Calculated properties

formula; space group; theory; volume [Å³ per atom]
Cd₃HgS₃Se; R3m; PBEsol; 25.7
W3MoC4; P-6m2; r2SCAN; 10.4